DFT results

When Sr2Rh3Ge (space group R-3m) is calculated with DFT-r2SCAN, the volume is 19.0 Å³ per atom.
When Na2USnTe4 (space group P2/m) is calculated with r2SCAN+rVV10, the volume is 32.1 Å³ per atom.